DFT results

- Sc2ZrAl2 (space group Cmcm): DFT-r2SCAN electronic DOS at the Fermi energy 0.27 per eV per atom
- Ca2PdZn3Ge4 (space group P-4m2): DFT-r2SCAN perceptual lightness L* 76, a* value 5, color parameter b* -1, CIE 1976 a,b chroma 5
- ScPuO3 (space group Pnma): DFT-r2SCAN energy above the hull (EAH) 10 meV per atom, E_coh per atom 6.79 eV per atom, ρ 8.69 g cm⁻³, formation energy with SOC -3.619 eV per atom
- Sr2Rh3AuSn4 (space group P-4m2): DFT-r2SCAN electronic DOS at the Fermi energy 0.57 per eV per atom
- Li2MnTiO4 (space group I-4m2): r2SCAN+U energy above the hull (EAH) 57 meV per atom, ρ 3.91 g cm⁻³
- AgGeO(AsO4) (space group C2/c): DFT-r2SCAN hole effective mass along [010] 2.9 m_e, mh* (3° from a*) 4.3 m_e, effective mass of holes at 3° to the c-axis 8.8 m_e
- NiPtGa2 (space group C2/m): DFT-r2SCAN Ni-3d N(EF) per eV per Ni atom 0.54, Pt-5d N(EF) per eV per Pt atom 0.31, Ga-4s N(EF) per eV per Ga atom 0.047, Ga-4p N(EF) per eV per Ga atom 0.28
- Sr3Rh7Sn2 (space group R-3m): DFT-r2SCAN Sr-4d N(EF) per eV per Sr atom 0.27, Rh-4d N(EF) per eV per Rh atom 1.05, Sn-5s N(EF) per eV per Sn atom 0.10, Sn-5p N(EF) per eV per Sn atom 0.27
- MnRhSbO6 (space group P-31c): DFT-HSE06 calculated single-spin-channel band gap 3.50 eV
- Lu5Re2O12 (space group C2/m): DFT-r2SCAN mean atoms-in-molecules (AIM) basin volume for Lu 11.9 Å^3, mean atoms-in-molecules (AIM) basin volume for Re 10.1 Å^3, mean atoms-in-molecules (AIM) basin volume for O 13.1 Å^3
- C2H7CoO8P (space group P2_1/c): r2SCAN+U+rVV10 average Co Bader charge 1.49 e, average H Bader charge 0.57 e, average C Bader charge 0.82 e, average P Bader charge 3.64 e, average O Bader charge -1.35 e
- SrNiSn2 (space group R-3m): DFT-r2SCAN average Sr Bader charge 1.35 e, average Ni Bader charge -0.53 e, average Sn Bader charge -0.41 e